First-principles data

a-HfO2 with an OH site density of 6.7 sites/nm², reaction O-H* + SiMe2(nOct)(NMe2) → O-SiMe2(nOct)* + HNMe2 (SiMe2(nOct)(NMe2) = (dimethylamino)dimethyl(octyl)silane), cell footprint 2.39 nm², gas pressure set to 10 Pa
functional: transition-state theory on HSE06-D3(BJ)//r2SCAN+rVV10
remark: r2SCAN+rVV10 missed its lab check on sticking probabilities; a lower path may exist; includes a rearrangement of the surface; one patch of a glass that a learned potential made
Arrhenius activation energy of the surface reaction starting from the adsorbed state at 250 °C: 1.83 eV
common logarithm of the forward reaction rate coefficient (per second, from the adsorbed state) at 250 °C: -7.5

bare Mo(110), reaction ZnEt2 → ZnEt* + Et* (ZnEt2 = diethylzinc) at a full inhibitor layer of butanethiol (bound by BuSH → C4H9S* + ½ H2; 5.9 per nm²), less one molecule per cell,, 1.54 nm² cell
functional: optB88-vdW//r2SCAN+rVV10
remark: not checked against measurements; the top may be a constrained point on the way into the layer
transition-state level, with the zero of energy at the separated reactants: 0.03 eV
transition-state energy difference between the inhibited and uninhibited surfaces (inhibited − uninhibited, each at its best site): 1.70 eV

Ru (0001), bare, reaction [C4H9S]* + TaCl5 → Cl* + [C4H9S]TaCl4 at a full inhibitor layer of butanethiol (bound by BuSH → C4H9S* + ½ H2; 5.7 per nm²), cell footprint 1.57 nm²
functional: rev-vdW-DF2//r2SCAN+rVV10
remark: not checked against measurements; from a constrained structure, not a true saddle; the top may be a constrained point on the way into the layer
transition-state level, with the zero of energy at the separated reactants: 1.85 eV

amorphous SiO2 with 4.1 OH per nm², reaction Ru(PhEt)(Et-chd) → Ru(PhEt)* + Et-chd (Ru(PhEt)(Et-chd) = (1-ethyl-1,4-cyclohexadiene)(ethylbenzene)ruthenium) at a full inhibitor layer of (dimethylamino)trimethylsilane (bound by SiMe3(NMe2) + H* → SiC3H9* + C2H7N; 2.8 per nm²), less one molecule per cell,, 1.45 nm² cell, gas at 10 Pa
functional: transition-state theory on HSE06-D3(BJ)//r2SCAN+rVV10
remark: not checked against measurements; a spectator ligand has slipped on or left its metal; from a constrained structure, not a true saddle; one patch of a glass that a learned potential made; the constraint may raise the top; the slab has a lower form; the true top may be higher; with estimated vibrations
log10 of the site-normalized net reaction rate in s⁻¹ at 150 °C, with competing channels neglected: -24.7
log10 of the site-normalized net reaction rate in s⁻¹ at 250 °C, with competing channels neglected: -20.4
log10 of the site-normalized net reaction rate in s⁻¹ at 350 °C, with competing channels neglected: -17.4

β-Si3N4(0001) surface terminated with 6.0 Si-H and 6.0 NH groups per nm², reaction Ru(tmm)(CO)3 → Ru(tmm)(CO)2* + CO (Ru(tmm)(CO)3 = tricarbonyl(trimethylenemethane)ruthenium), cell footprint 1.50 nm², gas pressure set to 10 Pa
functional: transition-state theory on HSE06-D3(BJ)//r2SCAN+rVV10
remark: r2SCAN+rVV10 missed its lab check on sticking probabilities; from a constrained structure, not a true saddle; with estimated vibrations
Arrhenius activation energy of the surface reaction starting from the adsorbed state at 250 °C: 1.49 eV
common logarithm of the forward reaction rate coefficient (per second, from the adsorbed state) at 250 °C: -3.0
lg of the reactive collision probability at the surface at 250 °C: -14.9

clean (010) surface of orthorhombic NiSi (Pnma, b < a and b < c), reaction Hf(NMe2)4 → C8H23HfN4* + H* (by C-H scission; Hf(NMe2)4 = tetrakis(dimethylamido)hafnium) at a full inhibitor layer of aniline (bound by aniline → C6H6N* + H*; 2.7 per nm²), cell footprint 1.13 nm²
functional: r2SCAN+rVV10
remark: the slab has a lower form
transition-state C–H distance (reacting atoms): 1.90 Å
transition-state H–Si distance (reacting atoms): 1.60 Å
transition-state C–Si distance (reacting atoms): 3.24 Å

bare Pt(111), reaction MoCl5 → MoCl4* + Cl* at a full inhibitor layer of butylphosphonic acid (bound by BuPO3H2 → PC4H10O3* + ½ H2; 4.8 per nm²), less one molecule per cell,, 1.67 nm² cell
functional: optB88-vdW//r2SCAN+rVV10
remark: not checked against measurements; the reference layer relaxed to a lower form
transition-state level, with the zero of energy at the separated reactants: -1.10 eV
Ea from the adsorbed state: 0.59 eV
transition-state energy difference between the inhibited and uninhibited surfaces (inhibited − uninhibited, each at its best site): 1.24 eV
energy change of reaction from isolated reactants to adsorbed products: -1.77 eV

clean TiN(100) surface, reaction C4H10O3P* + H2 → BuPO3H2 + H* at a full inhibitor layer of butylphosphonic acid (bound by BuPO3H2 → PC4H10O3* + ½ H2; 5.6 per nm²), cell footprint 1.78 nm²
functional: r2SCAN+rVV10
remark: this method missed its lab check on layers' densities and losses
energy change of reaction from isolated reactants to adsorbed products: 2.33 eV
overall reaction energy, separated reactants to separated products: 4.03 eV
desorption energy of the gaseous by-product: 1.70 eV

W(110), with half a layer of O in threefold hollows (2×1), reaction [C2H6N]* + Ru(EtCp)2 → EtCp* + [C2H6N]Ru(EtCp) (Ru(EtCp)2 = bis(ethylcyclopentadienyl)ruthenium) at a full inhibitor layer of (dimethylamino)trimethylsilane (bound by SiMe3(NMe2) → SiC3H9* + C2H6N*; 1.2 per nm²), 1.70 nm² cell
functional: r2SCAN+rVV10
remark: not checked against measurements; an inhibitor lifts off the surface, over an unknown barrier; from a constrained structure, not a true saddle
transition-state level, with the zero of energy at the separated reactants: 2.94 eV
Ea from the adsorbed state: 4.03 eV

Co (0001), bare, reaction HfCl4 → HfCl3* + Cl* at a full inhibitor layer of trimethoxy(propyl)silane (bound by Si(nPr)(OMe)3 → SiC6H15O3* + ½ H2; 1.4 per nm²), less one molecule per cell,, cell footprint 1.47 nm², gas pressure set to 10 Pa
functional: transition-state theory on rev-vdW-DF2//r2SCAN+rVV10
remark: not checked against measurements; from a constrained structure, not a true saddle; with estimated vibrations
common logarithm of the forward reaction rate coefficient (per second, from the adsorbed state) at 250 °C: 11.4

amorphous MoO3 with 4.1 OH/nm² (model of the native oxide on Mo), reaction Ru(tmm)(CO)3 → Ru(tmm)(CO)2* + CO (Ru(tmm)(CO)3 = tricarbonyl(trimethylenemethane)ruthenium) at a full inhibitor layer of pyridine (bound by pyridine → C5H4N* + H*; 2.0 per nm²), cell footprint 1.46 nm², gas pressure set to 10 Pa
functional: transition-state theory on HSE06-D3(BJ)//r2SCAN+rVV10
remark: not checked against measurements; a structure isn't fully relaxed; its electronic state is in doubt; one patch of a glass that a learned potential made; with estimated vibrations
Arrhenius activation energy of the surface reaction starting from the adsorbed state at 250 °C: 1.83 eV
common logarithm of the forward reaction rate coefficient (per second, from the adsorbed state) at 250 °C: -3.6

hydroxylated monoclinic ZrO2(-111), with 4.5 bridging OH per nm², reaction O-H* + Ru(EtCp)(dmpd) → O-Ru(EtCp)* + Hdmpd (Ru(EtCp)(dmpd) = (2,4-dimethylpentadienyl)(ethylcyclopentadienyl)ruthenium), 1.33 nm² cell
functional: r2SCAN+rVV10
newly formed Ru-O bond length in the product: 2.00 Å

adsorbate-free Ge(100) with dimers buckled in a p(2×2) pattern relative to a-SiO2 (OH coverage 4.1 nm⁻²), initial uptake of SiCl4 with no inhibitor, p_precursor = 10 Pa
functional: transition-state theory on optB88-vdW//r2SCAN+rVV10 (no better than guessing on published processes)
remark: r2SCAN+rVV10 missed its lab check on sticking probabilities; first steps on ideal surfaces, not a film's selectivity; one patch of a glass that a learned potential made; the reference surface relaxed to a lower form; the slab has a lower form; this approach missed its lab check on selectivity; uptake on bare Ge may be too low
common logarithm of the uptake rate on bare Ge normalized to that on SiO2 at 400 °C: 3.7

amorphous Al2O3 with 7.2 × 10¹⁴ F atoms/cm², MoCl5 adsorbed, cell footprint 1.11 nm², gas pressure set to 10 Pa
functional: transition-state theory on HSE06-D3(BJ)//r2SCAN+rVV10
remark: not checked against measurements; includes a rearrangement of the surface; one patch of a glass that a learned potential made; the adsorbed molecule has a nearly broken bond; the slab has a lower form
log10 of the equilibrium fractional coverage by the intact molecule at 250 °C, ignoring reactions: 0.0

bare W-terminated WC(0001), MoF6 adsorbed, cell footprint 0.88 nm²
functional: r2SCAN+rVV10
adsorption-induced change in cell dipole moment, positive with the positive end outward: -0.44 e Å
ΔΦ: 0.90 eV
zero-point energy (ZPE) contribution to the adsorption energy: -0.03 eV
harmonic-limit adsorption entropy at 250 °C, 1 bar: -150 J/(mol K)

amorphous Si2N2O with surface coverages of 1.7 nm⁻² for NH2, 3.4 nm⁻² for OH and 3.4 nm⁻² for NH, reaction N-H* + Ru(dmbd)(CO)3 → N-Ru(CO)3(dmbd·H)* (Ru(dmbd)(CO)3 = tricarbonyl(2,3-dimethylbutadiene)ruthenium), cell footprint 1.18 nm², gas pressure set to 10 Pa
functional: transition-state theory on r2SCAN+rVV10
remark: this method missed its lab check on sticking probabilities; a lower path may exist; its edge-sharing tetrahedra may be unusually reactive; one patch of a glass that a learned potential made; the slab has a lower form; with estimated vibrations
log10 of the attempt frequency for reaction from the adsorbed state in s⁻¹ at 250 °C: 13.2
common logarithm of the forward reaction rate coefficient (per second, from the adsorbed state) at 250 °C: -4.8

bare C54 TiSi2(001) surface, reaction [C2H5O]* + Hf(NMe2)4 → NMe2* + [C2H5O]Hf(NMe2)3 (Hf(NMe2)4 = tetrakis(dimethylamido)hafnium) at a full inhibitor layer of ethanol (bound by EtOH → C2H5O* + H*; 5.1 per nm²), less one molecule per cell,, cell footprint 1.57 nm²
functional: r2SCAN+rVV10
remark: not checked against measurements; other bonds change too; the slab has a lower form
energy change of reaction from isolated reactants to adsorbed products: 0.61 eV
overall reaction energy, separated reactants to separated products: 0.11 eV

hydroxylated hexagonal La2O3(0001), with 10.0 OH per nm², reaction O-H* + Ru(EtCp)2 → O-Ru(EtCp)* + EtCpH (Ru(EtCp)2 = bis(ethylcyclopentadienyl)ruthenium) at a full inhibitor layer of aniline (bound by aniline + OH* → C6H6N* + H2O; 3.3 per nm²), less one molecule per cell,, 1.20 nm² cell, gas at 10 Pa
functional: transition-state theory on rev-vdW-DF2//r2SCAN+rVV10
remark: not checked against measurements; other bonds change too; the slab has a lower form; the surface has many forms, and lower ones may exist; with estimated vibrations
log10 of the backward rate constant (s⁻¹) at 250 °C: 10.8

Si(100)-(2×1), with one H on each dimer atom, carrying the product of Si-H* + Ru(dmpd)2 → Si-Ru(dmpd)* + Hdmpd (with further changes of bonds), reaction RuH(dmpd)* + H2 → RuH2* + Hdmpd, cell footprint 1.18 nm²
functional: r2SCAN+rVV10
remark: other bonds change too; the precursor's own reaction is doubtful
newly formed Ru-H bond length in the product: 1.56 Å

amorphous RuO2 film on Ru(0001) bearing 3.8 OH/nm² (model of the native oxide on Ru), reaction Ru(EtCp)2 → C14H17Ru* + H* (by C-H scission; Ru(EtCp)2 = bis(ethylcyclopentadienyl)ruthenium) at a full inhibitor layer of bis(dimethylamino)dimethylsilane (bound by SiMe2(NMe2)2 + H* → SiC4H12N* + C2H7N; 1.9 per nm²), less one molecule per cell,, cell footprint 1.57 nm²
functional: r2SCAN+rVV10
remark: not checked against measurements; an unconfirmed saddle; one patch of a glass that a learned potential made
transition-state level, with the zero of energy at the separated reactants: 0.27 eV
transition-state energy difference between the inhibited and uninhibited surfaces (inhibited − uninhibited, each at its best site): 0.69 eV

Cu (111), bare, reaction Ru(PhEt)(Et-chd) → Ru(Et-chd)* + PhEt* (Ru(PhEt)(Et-chd) = (1-ethyl-1,4-cyclohexadiene)(ethylbenzene)ruthenium) at a full inhibitor layer of aniline (bound by aniline → C6H6N* + ½ H2; 5.4 per nm²), cell footprint 1.48 nm², gas pressure set to 10 Pa
functional: transition-state theory on r2SCAN+rVV10
remark: not checked against measurements; a higher saddle may lie on the way; a surface atom is drawn up, over an unknown barrier; from a constrained structure, not a true saddle; with estimated vibrations
Arrhenius activation energy of the surface reaction starting from the adsorbed state at 250 °C: 2.82 eV
log10 of the attempt frequency for reaction from the adsorbed state in s⁻¹ at 250 °C: 14.0
common logarithm of the forward reaction rate coefficient (per second, from the adsorbed state) at 250 °C: -13.1
log10 of the backward rate constant (s⁻¹) at 250 °C: 7.2
log10 of the site-normalised forward rate (s⁻¹) at 250 °C, reverse step neglected: -22.6

bare tetragonal W2N(001), of the β-Mo2N type versus amorphous SiO2 with 4.1 OH per nm², initial uptake of HfCl4 with no inhibitor, p_precursor = 10 Pa
functional: transition-state theory on rev-vdW-DF2//r2SCAN+rVV10 (no better than guessing on published processes)
remark: this method missed its lab check on sticking probabilities; first steps on ideal surfaces, not a film's selectivity; one patch of a glass that a learned potential made; the slab has a lower form; this approach missed its lab check on selectivity; uptake on W2N(001) may be too high
decades of uptake selectivity, W2N(001) over SiO2, at 150 °C: 0.1
decades of uptake selectivity, W2N(001) over SiO2, at 250 °C: 0.4
decades of uptake selectivity, W2N(001) over SiO2, at 350 °C: 1.0

amorphous Ta2O5 with 4.7 OH per nm², functionalized through O-H* + Ru(dmpd)2 → O-Ru(dmpd)* + Hdmpd, dmpd = dimethylpentadienyl, reaction Ru(dmpd)* + H2 → RuH(dmpd)* + H* (with that H on an atom that held the fragment), cell footprint 1.27 nm²
functional: optB88-vdW//r2SCAN+rVV10
remark: not checked against measurements; a lower path may exist; an unconfirmed saddle; one patch of a glass that a learned potential made; the precursor's own reaction is doubtful; the slab has a lower form
transition-state level, with the zero of energy at the separated reactants: 0.80 eV

amorphous WO3 with 4.1 OH per nm² (a model of tungsten's native oxide), reaction O-H* + Hf(NMe2)4 → O-Hf(NMe2)3* + HNMe2 (Hf(NMe2)4 = tetrakis(dimethylamido)hafnium) at a full inhibitor layer of butylphosphonic acid (bound by BuPO3H2 + OH* → PC4H10O3* + H2O; 1.4 per nm²), 1.46 nm² cell
functional: r2SCAN+rVV10
remark: an unconfirmed saddle; may be too low, as electrons probably enter the slab's coarsely sampled conduction band; one patch of a glass that a learned potential made
transition-state H–N distance (reacting atoms): 1.77 Å
transition-state Hf–O distance (reacting atoms): 2.51 Å
transition-state O–H distance (reacting atoms): 1.02 Å
transition-state Hf–N distance (reacting atoms): 2.13 Å

bare Ru(0001) compared with bare amorphous HfO2, initial uptake of tricarbonyl(trimethylenemethane)ruthenium with no inhibitor, p_precursor = 10 Pa
functional: transition-state theory on optB88-vdW//r2SCAN+rVV10 (no better than guessing on published processes)
remark: r2SCAN+rVV10 missed its lab check on sticking probabilities; first steps on ideal surfaces, not a film's selectivity; one patch of a glass that a learned potential made; the limits are for a further step that takes 1 s or no time; this approach missed its lab check on selectivity; uptake on Ru(0001) may be too high
lower bound of log₁₀(rA/rB) with A = Ru(0001) and B = bare HfO2 at 150 °C: 0.0
lower bound of log₁₀(rA/rB) with A = Ru(0001) and B = bare HfO2 at 250 °C: 0.0
lower bound of log₁₀(rA/rB) with A = Ru(0001) and B = bare HfO2 at 350 °C: 0.3
upper bound on log10 of the ratio of the uptake rate on Ru(0001) to that on bare HfO2 at 150 °C: 5.8
upper bound on log10 of the ratio of the uptake rate on Ru(0001) to that on bare HfO2 at 250 °C: 6.9
upper bound on log10 of the ratio of the uptake rate on Ru(0001) to that on bare HfO2 at 350 °C: 6.6